With DFT (PBEsol), we obtain for In2GaAlSb4 (space group P-4m2) (remark: doubtful: the gap is so narrow that the bands may be crossed or inverted) a calculated minimum direct band gap of 0.053 eV.
Calculations on SnSi4C3Ge2 (space group R3m) with PET-MAD-S 1.6 (machine-learned potential) yield a cell volume per atom of 15.4 Å^3/atom.